First-principles data

HSE06+rVV10 on r²SCAN+rVV10 geometries predicts that one Cs atom on free-standing monolayer 1H-MoS2 with a 21.8° tilt boundary of pentagons and heptagons, with S-S bonds (remark: not checked against measurements) has a through-plane migration barrier across the sheet from the landing site of 9.78 eV.